Computed values

RPBE on r2SCAN+rVV10 geometries predicts that Mo adatom on a free-standing 1H-WS₂ monolayer with two neighbouring V_S2 column vacancies, top and bottom S missing in each (remark: the same calculation in r2SCAN+rVV10 missed its lab check) has an Eb at the lowest-energy site, relative to the free atom (positive = bound) of 3.66 eV, a transition-state energy relative to the isolated atom, for passage through the sheet of -1.22 eV, an energy at the most stable site relative to an adatom on the pristine sheet of -3.35 eV and a relative energy of the pass-through transition state (zero: adatom on pristine sheet) of -0.91 eV.
rev-vdW-DF2 on r2SCAN+rVV10 geometries predicts that single Cd atom on freestanding pristine monolayer 1T-HfSe₂ (remark: the same calculation in r2SCAN+rVV10 missed its lab check) has an Eb at the lowest-energy site, relative to the free atom (positive = bound) of 0.18 eV.
RPBE on rescaled r2SCAN geometries predicts that the Ti-F pair (Ti on Al's site and F off-centre on a vacant Al site) in cubic aluminum (space group Fm3̄m) (108-site supercell, pair separation 2.12 Å, lattice-site separation 2.82 Å, 2 common host neighbors, F coordinated by 2 Al) (remark: the same calculation in r2SCAN missed its lab check on indium's pairs in Cu and Ag; takes r2SCAN's k-mesh correction, which is too large for this functional; may include binding to the vacancy beside F; the interaction reaches far, so further shells and periodic images may matter) has an Eb (positive if bound) of -0.120 eV.
HSE06+rVV10 on r2SCAN+rVV10 geometries gives one Ti atom on free-standing pristine monolayer 1T-TiS2 (remark: the same calculation in r2SCAN+rVV10 missed its lab check) an Eb at the lowest-energy site, relative to the free atom (positive = bound) of 4.83 eV and a transition-state energy relative to the isolated atom, for passage through the sheet of -3.25 eV.
PBEsol on rescaled r2SCAN geometries gives the In-Pt pair (In on Cu's site and Pt on Cu's site) in cubic copper (space group Fm3̄m) (108-site supercell, pair separation 4.41 Å, lattice-site separation 4.37 Å, 2 common host neighbors) (remark: the same calculation in r2SCAN missed its lab check on indium's pairs in Cu and Ag) an Eb (positive if bound) of 0.015 eV.
RPBE on r2SCAN+rVV10 geometries gives an Ag atom adsorbed on free-standing graphene containing a divacancy with 4 N-for-C substitutions around its edge (remark: the same calculation in r2SCAN+rVV10 missed its lab check) an Eb at the lowest-energy site, relative to the free atom (positive = bound) of 0.92 eV, a transition-state energy relative to the isolated atom, for passage through the sheet of -0.94 eV, an energy at the most stable site relative to an adatom on the pristine sheet of -1.16 eV and a relative energy of the pass-through transition state (zero: adatom on pristine sheet) of -1.18 eV.
HSE06+rVV10 on r2SCAN+rVV10 geometries gives single Mg atom on freestanding pristine monolayer 1T-SnS₂ (remark: the same calculation in r2SCAN+rVV10 missed its lab check) an Eb at the lowest-energy site, relative to the free atom (positive = bound) of 2.16 eV.
RPBE on r2SCAN+rVV10 geometries gives single platinum adatom on a suspended pristine graphene membrane (remark: the same calculation in r2SCAN+rVV10 missed its lab check) an Eb at the lowest-energy site, relative to the free atom (positive = bound) of 1.09 eV and a transition-state energy relative to the isolated atom, for passage through the sheet of 7.33 eV.
RPBE on rescaled r2SCAN geometries predicts that the Ti-F pair (Ti on Al's site and interstitial F) in tetragonal copper dialuminide (space group I4/mcm) (θ phase structure, 96-site supercell, 3.23 Å apart, sharing no host neighbours, F beside 2 Al) (remark: not checked against measurements; the interaction reaches far, so further shells and periodic images may matter) has an Eb (positive if bound) of -0.055 eV.
rev-vdW-DF2 gives single Ca adatom on a free-standing pristine 1H-TaS₂ monolayer (remark: the same calculation in r2SCAN+rVV10 missed its lab check) an Eb at the lowest-energy site, relative to the free atom (positive = bound) of 4.81 eV, a transition-state energy relative to the isolated atom, for passage through the sheet of 0.44 eV, an energy of the Ca atom at its global minimum site, bulk Ca as reference of -2.94 eV and a transition-state energy for passing through the sheet, relative to bulk Ca of 2.31 eV.
rev-vdW-DF2 on r2SCAN+rVV10 geometries predicts that one Ga atom on suspended single-layer 1H-WSe₂ with a vacancy cluster of one W plus its six nearest-neighbour Se atoms (remark: the same calculation in r2SCAN+rVV10 missed its lab check; the empty opening is metastable) has an Eb at the lowest-energy site, relative to the free atom (positive = bound) of 5.25 eV and an energy at the most stable site relative to an adatom on the pristine sheet of -4.49 eV.
HSE06+rVV10 on r2SCAN+rVV10 geometries gives an Cd atom adsorbed on free-standing graphene containing a divacancy with 4 N-for-C substitutions around its edge (remark: the same calculation in r2SCAN+rVV10 missed its lab check) an Eb at the lowest-energy site, relative to the free atom (positive = bound) of 2.01 eV, a transition-state energy relative to the isolated atom, for passage through the sheet of -1.33 eV, an energy at the most stable site relative to an adatom on the pristine sheet of -1.83 eV and a relative energy of the pass-through transition state (zero: adatom on pristine sheet) of -1.15 eV.